First-principles data

We ran r²SCAN on HSE06 geometries on the N-H pair (N_O–H_i) in c-indium oxide (charge +1, spin 1/2, about C1 symmetry, nucleus: In with 5 O at 2.09 to 2.20 Å and 1 N at 2.55 Å, 2.55 Å from the atom with the most spin) (remark: this charge is never the stable one; the isotropic part lacks core polarization) and found that its Fermi contact hyperfine parameter a of ¹¹⁵In is -224 MHz and its axial hyperfine parameter b for indium-115 (with A∥ = a + 2b) is 10.1 MHz.
We ran r²SCAN on HSE06 geometries on interstitial N in InGaZnO4 (P2/m) (Ga and Zn ordered in rows, charge +2, spin 1/2, about Cs symmetry, nucleus: In with 6 O at 2.09 to 2.43 Å and 1 N at 2.20 Å, 2.2 Å from the atom with the most spin) (remark: the isotropic part lacks core polarization) and found that its Fermi contact hyperfine parameter a of ¹¹⁵In is -57.7 MHz and its axial hyperfine parameter b for indium-115 (with A∥ = a + 2b) is -3.87 MHz.